- Ge1 Se1 Sn1 Te1 in P4mm, under an applied pressure of 4.5 GPa: r2SCAN cell volume per atom 26 Å3/atom
- Al3 As6 In1 Sc2 in Pm: PET-OMat-S (machine-learned potential) compression modulus 74 GPa
- In2 Ni1 Y1 in Cmcm: HSE06 calculated bandgap energy 0.0 eV
- Ag4 Li4 S3 Se1 in Cm: r2SCAN crystal density 4.786 g/cm3, mean nearest-neighbor separation 2.476 Å, cell parameter a 8.772 Å, b lattice parameter 8.176 Å, c 7.533 Å, lattice parameter β (conventional cell) 125.4 °
- Al1 In4 N3 Sb2 in Cm: GAM (remark: doubtful: it includes the strain energy of another functional's geometry) enthalpy of formation 0.3 eV atom⁻¹
- Ba2 Br2 Mg1 S2 in I4/mmm, -1% (100) biaxial strain: HLE17 calculated bandgap energy 3.2 eV
- Rh1 Ta1 in P4/nmm: PET-OMat-S (machine-learned potential) lowest zone-centre optic mode frequency (negative when imaginary) 109.7 cm-1
- wurtzite ZnSe, ε_[11-20] = -0.5%, uniaxial: PBEsol E_strained − E_unstrained 0.160 meV atom⁻¹, uniaxial stress (+ tensile, − compressive) -0.396 GPa
- pyrite-type NiAs2 in Pa-3: PBEsol calculated bandgap energy 0.0 eV; vs measured: NiAs2 (β, rammelsbergite, marcasite type, Pnnm): band gap 0.05 eV (ceramic, approximate thermal gap from 400-500 K data, sintered sample, resistivity versus temperature)
- Al2 Ga1 In1 N4 in Pmm2: B3PW91 calculated E_g (direct) 3.362 eV
- Pt1 Ta2 in I4/mmm: N12 cell volume per atom 17 Å3/atom
- Ge1 Si1 in Fmmm, -1.5% (001) biaxial strain: Tersoff (force field) E_strained − E_unstrained 4.892 meV atom⁻¹, mean in-plane stress σ_∥ (positive = tensile) -2.331 GPa